| Compound | System | Theory | Remark | Result |
|---|---|---|---|---|
| β-Si3N4(0001) with 6.0 NH2 and 6.0 NH per nm² | surface N atom (bonded to 2 H and 2 Si; donating 2 H bonds to N; 1.4 Å below the adsorbate-free surface's top heavy atom) beside the adsorbed product of the step N-H* + MoF6 → N-MoF5* + HF, coverage 0.67 per nm² | PBEsol ΔSCF on r2SCAN+rVV10 geometries | its lab check passed, but had no case like this; the product may have lower forms | core-level N 1s binding energy (from the vacuum level of the adsorbate-free surface, calibrated to one measured line) 402.91 eV; core-level N 1s binding-energy shift (relative to the substrate's own line) 2.36 eV |
| α-quartz SiO2(0001) with 9.7 geminal silanols per nm² | N atom (in C12H33N4Zr; bonded to H, 2 C and Zr; donating an H bond to O) of reacted Zr(NEtMe)4 (turned into C12H33N4Zr (with H from the slab, on O)), coverage 0.70 per nm² | r2SCAN ΔSCF on r2SCAN+rVV10 geometries | its lab check passed, but had no case like this; other products may be lower | core-level N 1s binding energy (from the vacuum level of the adsorbate-free surface, calibrated to one measured line) 405.30 eV |